Calculated properties

| crystal | space group | case | functional | remark | ⁷⁵As isotropic hyperfine coupling constant a<sub>iso</sub> [MHz] | ⁷⁵As anisotropic hyperfine constant b (A∥ = a + 2b) [MHz] |
|---|---|---|---|---|---|---|
| zinc-blende GaAs | F-43m | Ir on Ga's site, charge 0, spin 1, about Cs symmetry, nucleus: As with 1 Ir at 2.41 Å and 3 Ga at 2.46 to 2.47 Å, 2.41 Å from the atom with the most spin | r2SCAN on HSE06 geometries | the ground state is unsure; the isotropic part lacks core polarization; in a test radical the isotropic part was over 25% off the all-electron value | 111 | 17.8 |
| wurtzite GaN | P6<sub>3</sub>mc, no. 186 | P<sub>N</sub>-As<sub>N</sub> pair, charge +1, spin 1/2, about C1 symmetry, nucleus: As with 4 Ga at 2.29 to 2.35 Å, part of the defect and with the most spin | DD-PBE0 on HSE06 geometries | the isotropic part lacks core polarization | 100 | 126 |
| diamond (C) | - | Be<sub>C</sub>-As<sub>C</sub> pair, charge 0, spin 1/2, about C3v symmetry, nucleus: As with 3 C at 1.80 Å and 1 Be at 1.89 Å, part of the defect and with the most spin | DD-PBE0 on HSE06 geometries | the isotropic part lacks core polarization | 1527 | 121 |